Simulation summary

- β-Si3N4(0001) with 6.0 NH2 and 6.0 NH per nm², reaction Ga-N-H* + Ti(NMe2)4 → Ga-N-Ti(NMe2)3* + HNMe2 (next cycle's ligand exchange; following N-H* + GaMe3 → N-GaMe2* + CH4 and then N-GaMe2* + NH3 → N-GaMe(NH2)* + CH4 and then N-GaMe(NH2)* + NH3 → N-Ga(NH2)2* + CH4; the grafted Ga is bonded to one N and one NH2 of the surface), 1.50 nm² cell: r²SCAN+rVV10 pre-reaction HOMO level of the slab relative to E_vac -4.48 eV, pre-reaction slab LUMO (vs. vacuum) -0.74 eV, transition-state shift in the cell's outward dipole with respect to the surface before the reaction step -0.57 e Å
- H-covered Ge(110) with one adatom bound to each topmost Ge, etch step (*Ge)(*GeH)2Ge• + PF5(g) → (*Ge)(*GeH)2GeF + PF4(g) (the dangling bond taking F from PF5), simulation box with 1.36 nm² in-plane area: r²SCAN+rVV10 (remark: its k-points omit Γ, so the gap may be too wide) E_HOMO (slab, before reaction, vs. vacuum) -4.88 eV, E_LUMO (slab, before reaction, vs. vacuum) -4.07 eV, E_HOMO of the reacted slab (E_vac = 0, any gas product removed) -5.18 eV
- bare a-Al2O3, etch step *Al + *OH + HCl(g) → *Al-Cl + H2O(g) (HCl turning OH into H2O; once the site has reacted with 1 HCl), at a site with one Al that starts bonded to O at 1.78, O at 1.79, O at 1.86, O at 1.89 and O at 1.90 Å, 1.11 nm² cell: r²SCAN+rVV10 (remark: one patch of a glass that a learned potential made) E_HOMO (slab, before reaction, vs. vacuum) -7.49 eV, E_LUMO (slab, before reaction, vs. vacuum) -3.10 eV, difference in outward supercell dipole between the transition state and the starting surface (TS minus surface) -0.25 e Å
- H-covered Si(110) with one adatom bound to each topmost Si, etch step (*Si)SiF3 + F2(g) → *SiF + SiF4(g) (F2 breaking the last Si-Si back bond; once the site has reacted with 2 HF), simulation box with 1.25 nm² in-plane area: r²SCAN+rVV10 (remark: its k-points omit Γ, so the gap may be too wide) E_HOMO (slab, before reaction, vs. vacuum) -5.54 eV, E_LUMO (slab, before reaction, vs. vacuum) -3.48 eV